Relaxed structures from a DFT study of Cl on O's site next to Mg on Al's site in Al2O3 (R-3c)

They can include metastable forms and reference structures, such as a clean host or a free molecule. Learned potentials proposed many of the starting structures, and made any amorphous part.

A periodic cell (Al151ClMgO227), relaxed in r2SCAN:
380
Lattice="4.7594 8.2436 12.996 -4.7594 8.2436 -12.996 -11.8986 6.8697 8.664" pbc="T T T"
Al -4.767 8.243 -11.078
Al -7.145 9.619 -10.597
O -4.03 6.982 -9.754
O -4.039 9.505 -9.75
Al -9.519 10.992 -8.909
Al -4.757 8.249 -8.431
O -3.1 5.612 -7.594
O -3.107 8.134 -7.585
O -5.492 9.73 -7.587
O -8.063 10.994 -7.585
O -3.31 10.988 -7.578
O -10.25 12.253 -7.58
Al -7.14 9.627 -6.742
Al -2.367 6.874 -6.258
Al -9.521 10.988 -6.258
Al -4.761 10.987 -6.258
O -4.009 6.77 -5.42
O -6.406 8.364 -5.422
O -8.596 9.619 -5.419
O -3.836 9.618 -5.417
O -6.411 10.881 -5.42
O -8.791 12.471 -5.415
O -4.029 12.468 -5.415
O -10.977 13.738 -5.413
Al -2.37 4.122 -4.58
Al -4.755 8.249 -4.574
Al -11.899 12.363 -4.573
Al -7.14 12.358 -4.575
Al -2.38 12.363 -4.568
Al -4.715 5.514 -4.094
Al -7.136 9.617 -4.091
Al -2.375 9.618 -4.085
Al -14.279 13.738 -4.09
Al -9.517 13.728 -4.091
Al -4.758 13.721 -4.092
O -3.085 5.394 -3.253
O -5.471 6.996 -3.26
O -8.061 8.251 -3.251
O -5.482 9.516 -3.257
O -5.681 12.36 -3.251
O -7.867 13.615 -3.25
O -15.014 15.221 -3.251
O -3.292 8.252 -3.247
O -10.248 9.506 -3.249
O -7.868 11.098 -3.248
O -3.106 11.103 -3.246
O -10.44 12.362 -3.248
O -12.629 13.626 -3.249
O -3.107 13.624 -3.249
O -10.254 15.216 -3.247
Al -7.126 6.875 -2.414
Al -2.37 6.879 -2.404
Al -9.519 10.987 -2.406
Al -4.757 10.992 -2.406
Al -11.911 15.109 -2.404
Al -7.132 15.086 -2.4
Al -2.385 4.122 -1.928
Al -4.76 8.252 -1.921
Al -11.897 12.363 -1.924
Al -7.141 12.358 -1.925
Al -2.378 12.364 -1.923
Al -14.29 16.48 -1.925
O -1.456 2.75 -1.088
O -4.037 4.022 -1.094
O -1.646 5.609 -1.086
O -3.814 6.891 -1.08
O -1.637 8.14 -1.081
O -6.413 8.195 -1.092
O -8.795 9.732 -1.08
O -4.026 9.737 -1.082
O -10.978 10.993 -1.082
O -6.214 11.004 -1.079
O -1.454 10.993 -1.083
O -13.547 12.254 -1.086
O -8.79 12.253 -1.082
O -4.028 12.258 -1.083
O -11.171 13.848 -1.081
O -6.411 13.845 -1.084
O -1.65 13.849 -1.083
O -13.363 15.108 -1.084
O -8.601 15.103 -1.083
O -3.837 15.112 -1.088
O -11.189 16.368 -1.068
O -6.336 5.775 -1.033
Al -4.735 5.521 -0.234
Al -7.14 9.636 -0.242
Al -2.376 9.622 -0.245
Al -14.281 13.737 -0.245
Al -9.52 13.733 -0.237
Al -4.758 13.74 -0.243
Al -0.007 2.748 0.237
Al -7.118 6.892 0.245
Al -2.372 6.88 0.239
Al -9.52 10.99 0.242
Al -4.757 10.995 0.242
Al 0.004 10.994 0.24
Al -11.899 15.104 0.246
Al -7.141 15.111 0.246
Al -2.38 15.115 0.24
O -0.925 1.375 1.076
O -3.114 2.636 1.074
O -5.491 4.241 1.076
O -0.734 4.233 1.077
O -3.296 5.504 1.08
O -5.475 6.782 1.119
O -0.727 6.761 1.08
O -7.867 8.362 1.089
O -3.102 8.364 1.084
O -10.439 9.617 1.085
O -5.678 9.63 1.092
O -0.918 9.623 1.08
O -12.624 10.88 1.082
O -7.869 10.885 1.085
O -3.106 10.886 1.08
O -10.246 12.476 1.085
O -5.487 12.479 1.084
O -0.727 12.478 1.08
O -12.817 13.737 1.084
O -8.061 13.739 1.085
O -3.301 13.742 1.08
O -10.248 15.001 1.087
O -5.49 15.001 1.081
O -0.729 15.001 1.079
O -12.637 16.588 1.093
O -7.872 16.595 1.087
O -3.11 16.596 1.082
O -10.463 17.864 1.112
Al -2.387 4.12 1.914
Al -9.516 8.243 1.926
Al 0.001 8.248 1.917
Al -4.752 8.257 1.93
Al -11.895 12.363 1.927
Al -7.137 12.367 1.927
Al -2.378 12.37 1.916
Al -14.287 16.485 1.93
Al -9.521 16.485 1.933
Al -4.758 16.484 1.926
Al -4.762 5.506 2.407
Al -0.007 5.497 2.402
Al -11.892 9.618 2.408
Al -7.137 9.619 2.409
Al -2.376 9.623 2.4
Al -9.516 13.739 2.412
Al -4.76 13.74 2.405
Al 0.004 13.741 2.402
Al -11.904 17.86 2.433
Al -7.131 17.859 2.415
O -1.658 2.858 3.242
O -3.842 4.124 3.243
O 0.904 4.119 3.247
O -1.656 5.382 3.239
O 0.723 6.984 3.243
O -1.456 8.246 3.239
O -4.025 9.511 3.249
O 0.73 9.508 3.24
O -11.164 11.103 3.249
O -1.648 11.107 3.242
O -13.347 12.366 3.246
O -3.836 12.369 3.244
O 0.925 12.367 3.243
O -1.649 13.631 3.24
O -4.03 15.225 3.246
O -1.46 16.49 3.237
O -6.41 5.387 3.254
O -8.789 6.981 3.252
O -4.026 6.984 3.254
O -10.974 8.245 3.252
O -6.216 8.252 3.261
O -8.787 9.507 3.252
O -6.409 11.105 3.252
O -8.594 12.366 3.253
O -11.165 13.628 3.252
O -6.408 13.628 3.251
O -13.544 15.226 3.251
O -8.788 15.223 3.253
O -10.976 16.484 3.258
O -6.218 16.482 3.257
O -13.552 17.745 3.261
O -8.788 17.75 3.253
O -4.03 17.749 3.25
O -11.176 19.343 3.27
Al -0.01 2.745 4.087
Al -7.138 6.872 4.091
Al -2.376 6.868 4.07
Al -9.515 10.991 4.092
Al -4.758 10.997 4.084
Al 0.005 10.993 4.078
Al -11.896 15.111 4.095
Al -7.138 15.111 4.095
Al -2.376 15.119 4.077
Al -9.517 19.234 4.099
Al -2.382 4.118 4.563
Al -9.517 8.245 4.576
Al -4.759 8.24 4.572
Al 0.001 8.237 4.56
Al -11.894 12.366 4.575
Al -7.134 12.365 4.577
Al -2.373 12.377 4.559
Al -9.516 16.486 4.58
Al -4.761 16.487 4.573
Al -11.895 20.61 4.586
O -0.733 4.006 5.41
O -7.867 5.608 5.418
O -3.113 5.599 5.408
O 1.644 5.606 5.415
O -0.917 6.849 5.391
O -10.437 6.872 5.419
O -5.68 6.869 5.418
O -7.867 8.133 5.419
O -3.096 8.124 5.395
O 1.646 8.131 5.414
O -10.243 9.73 5.417
O -5.481 9.729 5.418
O -0.718 9.727 5.387
O -12.813 10.991 5.411
O -8.054 10.991 5.421
O -3.299 10.998 5.397
O 1.465 10.989 5.406
O -10.242 12.254 5.417
O -5.483 12.253 5.418
O -0.723 12.259 5.403
O -7.863 13.848 5.42
O -12.619 13.853 5.416
O -3.103 13.857 5.404
O -10.435 15.112 5.419
O -5.68 15.11 5.416
O -0.915 15.125 5.394
O -12.621 16.377 5.417
O -7.866 16.373 5.419
O -3.105 16.385 5.406
O -10.244 17.971 5.42
O -5.489 17.971 5.416
O -12.819 19.236 5.421
O -8.059 19.234 5.419
O -10.244 20.497 5.422
Al -2.37 9.627 6.18
Al 0.015 13.754 6.235
Al -4.765 5.49 6.255
Al 0.002 5.485 6.25
Al -11.896 9.62 6.255
Al -7.133 9.617 6.257
Al -9.514 13.739 6.257
Al -4.75 13.741 6.257
Al -11.895 17.862 6.258
Al -7.138 17.858 6.258
Al -2.379 6.829 6.702
Al -7.142 6.866 6.739
Al 2.389 6.865 6.736
Al -9.517 10.992 6.741
Al -4.744 10.983 6.737
Al 0.019 10.995 6.726
Al -11.89 15.117 6.74
Al -7.132 15.109 6.745
Al -2.381 15.144 6.714
Al -9.516 19.235 6.744
O -1.568 8.28 7.508
O -3.812 9.55 7.534
O -1.637 10.855 7.54
O 0.754 12.488 7.55
O -1.417 13.793 7.527
O -1.454 5.482 7.572
O -4.026 6.746 7.571
O 0.75 6.734 7.574
O -8.79 6.758 7.583
O -11.171 8.355 7.579
O -6.414 8.35 7.585
O -8.597 9.616 7.584
O 0.939 9.614 7.568
O -11.167 10.88 7.58
O -6.394 10.873 7.595
O -8.787 12.476 7.584
O -4.001 12.477 7.568
O -10.973 13.738 7.581
O -6.21 13.731 7.592
O -8.786 15.001 7.583
O -4.032 15.012 7.558
O -11.164 16.601 7.581
O -6.409 16.597 7.583
O -8.594 17.861 7.582
O -11.167 19.125 7.582
O -6.41 19.123 7.581
O -8.788 20.72 7.583
O -10.975 21.982 7.582
Al -9.527 8.239 8.422
Al -4.774 8.22 8.418
Al 0.087 8.207 8.413
Al -11.9 12.363 8.418
Al -7.141 12.362 8.43
Al -2.283 12.478 8.351
Al -9.515 16.488 8.421
Al -4.755 16.486 8.421
Al -11.898 20.609 8.42
Al -2.26 9.356 8.741
Al -7.164 9.61 8.906
Al 2.394 9.629 8.907
Al -9.529 13.741 8.903
Al -4.75 13.74 8.917
Al -7.136 17.862 8.905
O -0.72 6.967 9.74
O -3.294 8.183 9.712
O 1.481 8.231 9.733
O -10.259 9.501 9.745
O -0.703 9.467 9.706
O -7.893 11.104 9.749
O 1.653 11.105 9.739
O -10.448 12.363 9.745
O -0.874 12.371 9.66
O -3.1 13.677 9.688
O -10.25 15.228 9.742
O -5.493 15.225 9.747
O -8.062 16.492 9.747
O -10.246 17.753 9.745
O -7.866 19.346 9.746
O -10.439 20.609 9.745
O -8.076 8.238 9.75
O -5.543 9.485 9.788
Cl -3.184 10.974 9.755
O -5.729 12.37 9.778
O -7.891 13.642 9.757
Al 2.386 6.863 10.591
Al -9.543 10.981 10.59
Al -0.027 11.008 10.569
Al -7.141 15.13 10.592
Al -9.516 19.237 10.586
Al -5.057 10.977 10.78
Al -4.777 8.22 11.085
Al 0.003 8.244 11.07
Al -7.226 12.418 11.086
Al -9.521 16.492 11.069
Al -4.753 16.484 11.073
Mg -2.372 12.473 11.287
O -1.661 8.123 11.903
O 3.114 8.128 11.913
O -8.821 9.721 11.923
O 0.756 9.714 11.893
O -1.401 10.908 11.942
O -8.835 12.261 11.92
O -6.445 13.866 11.929
O -8.61 15.122 11.919
O -3.843 15.107 11.913
O -6.411 16.381 11.912
O -8.788 17.975 11.911
O -4.104 9.707 11.963
O -6.374 11 11.976
O -4.203 12.219 11.989
Al 2.381 9.616 12.745
Al -7.193 9.591 12.794
Al -2.389 9.61 12.759
Al -9.536 13.749 12.76
Al -4.788 13.75 12.772
Al -7.137 17.863 12.753
Al -9.538 10.991 13.245
Al -0.01 10.977 13.224
Al -7.151 15.117 13.242
Al -9.513 19.235 13.233
Al -4.774 11.008 13.329
O -0.922 9.604 14.099
O -7.901 10.871 14.111
O -3.105 10.881 14.094
O -5.518 12.482 14.139
O -8.07 13.737 14.085
O -3.304 13.739 14.077
O -5.497 15.005 14.086
O -7.867 16.6 14.079
Al -7.161 12.361 14.943
Al -2.374 12.375 14.927
Al -9.513 16.486 14.918
Al -4.768 13.737 15.418
O -8.784 15.223 16.242
O -8.781 17.75 16.243
O -1.65 11.105 16.25
O -8.599 12.366 16.254
O -3.837 12.366 16.254
O -6.416 13.631 16.264
Al -7.137 15.115 17.091
Al -2.38 12.364 17.573
O -7.865 13.85 18.418
O -7.862 16.377 18.411
Al -4.759 13.739 19.255
Al -7.137 15.112 19.737
